Within r2SCAN+rVV10, the reaction PH2(tBu) → PH2* + tBu* (PH2(tBu) = (tert-butyl)phosphine) on bare Si0.5Ge0.5(100), with buckled dimers (p(2×2)) (1.22 nm² cell) (remark: one random arrangement of the alloy) is found to have a P–Ge separation at the saddle point for the bond that forms of 2.47 Å, a C–Si separation at the saddle point for the bond that forms of 2.81 Å, a dTS(P–C) of the bond cleaved in the reaction of 2.80 Å and a lower limit of the transition-state imaginary frequency of 187 cm-1.
Within r2SCAN+rVV10, the reaction PH3(g) → PH2* + H* (dissociative adsorption; PH2 goes to the Ge rest atom and H to the Ge adatom) at an adatom and the nearest rest atom (bare Ge and bare Ge) on clean Ge(111)-2×2 with adatoms (1.66 nm² cell) is found to have a R(P-Ge) in the transition-state geometry, new bond of 2.42 Å, a R(H-Ge) in the transition-state geometry, new bond of 1.84 Å, a TS bond length of the P–H bond that is cleaved of 1.71 Å and a lower limit of the transition-state imaginary frequency of 528 cm-1.